Within ωB97X-D3(BJ), the product complex of the gas-phase ligand exchange RhCl(PF3)2 + Zn(C2H5)2 → Rh(C2H5)(PF3)2 + Zn(C2H5)Cl (singlet) is found to have a d(Rh–Cl) for the bond broken by the reaction of 2.44 Å, a Mayer bond order (MBO) of the Rh–Cl bond cleaved during the reaction of 0.50, a d(Zn–C) for the bond broken by the reaction of 2.89 Å, a Mayer bond order (MBO) of the Zn–C bond cleaved during the reaction of 0.08, a Rh-C bond distance (bond that forms during the reaction) of 2.10 Å and a Mayer bond order for the rhodium–carbon bond established in the course of the reaction of 0.84.
A Ga atom (bonded to 4 O at 1.85 to 1.93 Å) in InGaZnO4 (amorphous, low density, 5.24 g/cm³) (no defects, quench #2) was studied in HSE06 on r2SCAN geometries (remark: such values missed their lab check; a learned potential made the glass), where its ⁷¹Ga quadrupolar coupling constant C_Q equals -19.0 MHz.
Within transition-state theory on r2SCAN+rVV10, the reaction Ru(EtCp)2 → Ru(EtCp)* + EtCp* (Ru(EtCp)2 = bis(ethylcyclopentadienyl)ruthenium) at a full inhibitor layer of ethanol (bound by EtOH → C2H5O* + ½ H2; 6.7 per nm²) on bare tungsten(110) (10 Pa gas pressure, 1.48 nm² cell) (remark: not checked against measurements; from a constrained structure, not a true saddle; the inhibitors move aside, over an unknown barrier; with estimated vibrations) is found to have a log10 of the frequency factor for reaction of the adsorbed molecule in s⁻¹ at 250 °C of 12.6 and a log10 of the first-order rate constant for reaction of the adsorbed species, in s⁻¹, at 250 °C of -56.2.
An In atom (bonded to 6 O; 2.99 Å from the defect) at interstitial H (charge -1; as a hydroxyl; nearest metals Ga at 2.3 Å, In at 2.6 Å, Ga at 2.7 Å, In at 3.0 Å and Ga at 3.5 Å) in non-crystalline In-Ga oxide of metal composition In:Ga = 2:1 was studied in LAK on r2SCAN geometries (remark: such values missed their lab check, which had only other elements; a learned potential made the glass; it may ionize in a larger cell; metals trap two of the electrons, and in HSE06 such forms are almost never as stable as charge +1; includes a lasting rearrangement of the glass), where its C_Q(¹¹⁵In) equals 224 MHz.
One H2 molecule in amorphous Si2N2O (at one cell's lowest site, centred 2.73 Å from the nearest atom of the undisturbed glass, closest contact H to O 2.57 Å, at rest) was studied in r2SCAN+rVV10 (remark: a learned potential made the glass), where its net molecular charge (Bader) equals 0.00 e, its bond length r of the molecule equals 0.747 Å, its maximum host-atom displacement equals 0.03 Å and its distortion energy of the glass matrix equals 0.01 eV.
Within ωB97M-V//r2SCAN+rVV10, the reaction Y* + F* + Sn(acac)2(g) → Y(acac)* + SnF(acac)(g) at a top Y atom (originally bonded to 8 F) on YF3(010) facet (1.66 nm² surface cell) (remark: not checked against measurements) is found to have a reaction energy ΔE for taking up the ligand of -0.33 eV.
Within ωB97X-D3(BJ), gaseous SiMe2(SiMe3)⁻ (singlet, anion of: dimethyl(trimethylsilyl)silicon) is found to have a zero-point vibrational energy of 5.004 eV.
Within r2SCAN-D4/SMD//B3LYP-D4, the aqueous cleavage of the Si-Si bond of SiH3-SiH3 (a cluster model of silicon) by OH⁻ with N(CH3)4⁺ (microsolvated by 3 additional H2O, c(preassociated etchant) = 1 mol/L, associative path) (remark: this method missed its lab check) is found to have a ΔG of the reactant complex vs. separated reactants (25 °C) of 23.7 kJ/mol, a Gibbs energy of activation Δ‡G for TS1 measured from the isolated reactants (formation of the Si-O bond, 25 °C) of 43.3 kJ/mol, a free energy of intermediate 1 (adduct) at 25 °C with respect to the separated reactants of 33.6 kJ/mol, a free energy of the second transition state (Si–Si bond breaking) with respect to the isolated reactants at 25 °C of 40.0 kJ/mol, a Gibbs energy of the 2nd intermediate with respect to the infinitely separated reactants at 25 °C (bond ruptured, new group attached to the centre) of 23.5 kJ/mol and a ΔG‡ for H transfer via TS3 measured from the separated reactants at 25 °C of 17.0 kJ/mol.
the aqueous reaction Si(NH2)2(OH)-NHSiH3 + OH⁻ (Si–N scission, SiN_x cluster model) (1 M etchant, 3 more waters treated explicitly, associative channel) was studied in ωB97M-V/C-PCM//B3LYP-D4 (remark: this method missed its lab check; ωB97M-V's Si-N barriers are far below those from measured etch rates), where its ΔG‡(25 °C, largest rise from reactants or any earlier minimum) equals 61.3 kJ/mol and its log10 of the per-bond transition state theory rate in s⁻¹ at 25 °C in 1 M etchant equals 2.1.
Within r2SCAN, Zr on the Si site in alpha-trisilicon tetranitride (6c Wyckoff site, 4 N neighbors, mean distance 1.74 Å) (remark: the spin is unsure) is found to have an unpaired-electron count n_unp at a net charge of 0 of 0.0, an unpaired-electron count n_unp at a net charge of -1 of 1, an unpaired-electron count n_unp at a net charge of -3 of 1, an unpaired-electron count n_unp at a net charge of -4 of 0.0, an on-site magnetic moment of Zr in the -1 charge state, integrated over the PAW sphere of 0.45 Bohr magnetons and an on-site magnetic moment of Zr in the -3 charge state, integrated over the PAW sphere of 0.41 Bohr magnetons.
A Ga atom (bonded to 4 O; 3.49 Å from the defect) at interstitial H (charge -1; as H on metal; nearest metals Zn at 1.7 Å, Zn at 1.8 Å, Zn at 1.9 Å, Ga at 3.1 Å and Ga at 3.5 Å) in amorphous Ga-Zn oxide (Ga:Zn = 2:1) was studied in HSE06 on r2SCAN geometries (remark: such values missed their lab check; a learned potential made the glass; usually not the lowest form at this charge; includes a lasting rearrangement of the glass), where its ⁷¹Ga quadrupolar coupling constant C_Q equals 12.8 MHz.
V_O with added H near the a-HfO2/a-In3GaZn2O8 interface (depth in a-In3GaZn2O8 = 1.2 Å, relative to interface 1) was studied in HISS (remark: one site in one model; the defect moves or rebonds away from this site; a lower structure may be missing; the passivant doesn't stay bonded at the defect; not checked against measurements), where its H binding energy at fixed charge state q = +2 (free-atom reference, positive = bound) equals 2.00 eV and its binding energy of H relative to a free H atom (positive if bound), Fermi level at midgap of amorphous In3GaZn2O8 equals 2.00 eV.
Within RPBE, Al3Sc (L12, Cu3Au structure type), Σ5 (210)[001] symmetric tilt GB, Co on Al site (areal solute density 1/1.12 nm⁻²) (remark: not checked against measurements) is found to have a solute segregation energy to the energetically preferred site from a substitutional site in bulk Al3Sc (negative if bound) of -0.95 eV.
Within spin-polarized r2SCAN+rVV10 on geometries relaxed without spin, a shorted MIM structure with ruthenium-terminated RuAl(001) plates and a (001)-oriented P4mm BaTiO3 insulator (16 cation planes thick, ending in TiO2 below and BaO above, CsCl-type RuAl strained to fit the film, abrupt single-domain model, polarized away from the top interface) (remark: the same calculation in HSE06 missed its lab check; the electrode is strained by up to 5.9%; carriers spilled into the film in r2SCAN+rVV10, so barriers and fields reflect a pinned band edge, not the interface) is found to have an electron injection barrier at the electrode from which the polarization points away of -0.12 eV, an electron barrier height for polarization directed toward the interface of -0.05 eV, a hole injection barrier at the electrode from which the polarization points away of 2.35 eV and a φ_Bp at the interface where P points from the film into the electrode of 2.27 eV.
Within HSE06, a defect of charge +2 consisting of holes self-trapped as a peroxide in an amorphous oxide of indium, gallium and zinc in the atomic ratio 2:1:3 (on atoms within a few Å of an O site at the top of the valence band, originally bonded to Zn at 1.88 Å, Zn at 1.91 Å, Zn at 1.93 Å, Zn at 1.99 Å, Fermi level at the conduction band minimum, against the perfect film) (remark: a learned potential made the glass; not checked against measurements, and a related check on crystals missed; one site in one model) is found to have an energy of formation for charge state +2 of 2.64 eV.
Interstitial Ru in 4H-SiC [P63mc] was studied in DD-RSH-CAM (remark: a lower state may be missing; a further charge may be stable; this method missed its lab check), where its highest stable charge state equals 2 e and its lowest stable charge state q equals -2 e.
Within r2SCAN + T-matrix and Boltzmann transport, Pt on the Mg site in magnesium monoxide (MgO) (defects of charge +2 at 1 × 10²⁰ cm⁻³, no scattering by free electrons or holes) (remark: this method missed its lab check on dopants that give free carriers) is found to have a mean phonon-defect scattering rate τ⁻¹ at 2 THz from the mass perturbation V_M alone of 12 ns⁻¹, a mean phonon-defect scattering rate τ⁻¹ at 3 THz from the mass perturbation V_M alone of 530 ns⁻¹, a mean phonon-defect scattering rate τ⁻¹ at 4 THz from the mass perturbation V_M alone of 180 ns⁻¹, a mean phonon-defect scattering rate τ⁻¹ at 6 THz from the mass perturbation V_M alone of 46 ns⁻¹, a mean phonon-defect scattering rate τ⁻¹ at 8 THz from the mass perturbation V_M alone of 27 ns⁻¹ and a mean phonon-defect scattering rate τ⁻¹ at 12 THz from the mass perturbation V_M alone of 22 ns⁻¹.
Within rev-vdW-DF2 on r2SCAN+rVV10 geometries, Nb adatom on free-standing single-layer hexagonal BN with a four-atom vacancy (one N plus its three nearest neighbours) whose 6 rim atoms are singly H-terminated (remark: the same calculation in r2SCAN+rVV10 missed its lab check) is found to have an E_TS − E_free atom for penetration through the sheet of -0.35 eV and a transition-state energy for passing through the sheet, relative to an adatom on the pristine sheet of 0.68 eV.
Ge in place of one Nb atom 1.2 Å below the Si-terminated NbSi2(10-12) surface (Ge relaxes off the site) was studied in r2SCAN+rVV10 on rescaled rev-vdW-DF2 geometries (remark: the same calculation in rev-vdW-DF2 missed its lab check on pure metals), where its substitution energy of Ge for Nb relative to bulk Ge and bulk Nb equals 2.47 eV and its impurity segregation energy, E(this site) − E(same site type 4.1 Å deep) equals -2.31 eV.
Within r2SCAN+rVV10, Al-Nb co-doped m-HfO2 (P21/c), 6.25 cat% Al and 6.25 cat% Nb (lattice-matched to the polar phase's (001) plane under +2% biaxial strain, own minimum-energy orientation, cation disorder from a single Hf28Al2Nb2O64 SQS) is found to have a Bader charge of Al (average) of 2.60 e, a Bader charge of Hf (average) of 2.72 e, a Bader charge of Nb (average) of 2.89 e and a Bader charge of O (average) of -1.36 e.
Within optB88-vdW//rev-vdW-DF2, the reaction Mo(PhEt)* + O* → Mo(cyclo[C(CHCH3)CHCHCHCHCH])* + OH* on Mo(321) (PhEt: ethylbenzene) (remark: this method puts whole depositions too far uphill) is found to have a reaction energy for separately adsorbed reactants and products of 0.09 eV.
Within transition-state theory on r2SCAN+rVV10, the reaction F* + H* → HF(g) (recombinative desorption) at the two atoms of one dimer (Si-F and Ge-H) on otherwise H-covered Si(001)-2×1 (2.36 nm² cell) (remark: this method missed its lab check on barriers; the products lie above the transition state) is found to have a base-10 logarithm of the rate constant in s⁻¹ for crossing the activation barrier at 400 °C of -5.7, a base-10 logarithm of the rate constant in s⁻¹ for crossing the activation barrier at 600 °C of -1.4, a base-10 logarithm of the rate constant in s⁻¹ for crossing the activation barrier at 800 °C of 1.4 and a base-10 logarithm of the rate constant in s⁻¹ for crossing the activation barrier at 1000 °C of 3.2.
The F–N complex (F_O–N_O) in monoclinic hafnium(IV) oxide [P2_1/c] (net charge 0, at one O lattice position having 3 Hf atoms 2.04 to 2.14 Å away and another having 4 Hf atoms 2.14 to 2.25 Å away) was studied in r2SCAN, where its avg. Bader charge (3 O sites, 3.1 Å from defect center) equals -1.30 e, its Q_Hf (Bader, single atom at r = 3.1 Å from the defect centre) equals 2.61 e, its Q_O (Bader, single atom at r = 3.3 Å from the defect centre) equals -1.35 e, its Q_Hf (Bader, single atom at r = 3.3 Å from the defect centre) equals 2.65 e, its Q_O (Bader, single atom at r = 3.5 Å from the defect centre) equals -1.30 e and its Q_O (Bader, single atom at r = 3.8 Å from the defect centre) equals -1.35 e.
Within HSE06, K at a substitutional site in diamond (carbon) (remark: a further charge may be stable) is found to have a highest stable charge state of 1 e and a lowest stable charge state q of -2 e.